Computed values

With SCAN+rVV10, we obtain for CoLuC₂ (Amm2) (+2.25% shear deformation between [001] and [010]) an electronic density of states near the Fermi level (within about 0.2 eV) of 0.347 states/eV per atom, a total energy per atom referenced to zero strain of 2.591 meV per atom and a shear stress of 3.409 GPa.
Calculations on Al₇Zn₂ (P-31m) with MS2 (remark: doubtful) yield an electronic density of states near the Fermi level (within about 0.2 eV) of 0.350 states/eV per atom.
With DFT (LDA), we obtain for V₅Ge (Cmmm) (pressure: 10 GPa) an electronic density of states near the Fermi level (within about 0.2 eV) of 0.872 states/eV per atom.
Calculations on Ga₃Ni₂Co (P4/mmm) (pressure: 4 GPa) with AM05 yield an electronic density of states near the Fermi level (within about 0.2 eV) of 0.544 states/eV per atom.
Calculations on YCaSeS (R3m) (+1.2% shear deformation between [0001] and [1-100]) with optPBE-vdW yield an electronic density of states near the Fermi level (within about 0.2 eV) of 0.373 states/eV per atom, an average vF of 5.867 10⁵ m/s, a total energy per atom referenced to zero strain of 0.619 meV per atom and a shear stress of 0.700 GPa.
Calculations on Cu₂NiLa (R3m) with SCAN yield an electronic density of states near the Fermi level (within about 0.2 eV) of 0.509 states/eV per atom and an average vF of 3.836 10⁵ m/s.
Calculations on NiCu4 (I4/m) with MS-B86bl yield an electronic density of states near the Fermi level (within about 0.2 eV) of 0.428 states/eV per atom.
With mBEEF, we obtain for alpha-VSr₂O₄ (biaxially strained by +1.6% in the (100) plane) an electronic density of states near the Fermi level (within about 0.2 eV) of 0.279 states/eV per atom, a spin polarization ratio near the Fermi energy of 99.83 % and a maximum spin magnetic moment on a single atom of 1.058 Bohr magnetons.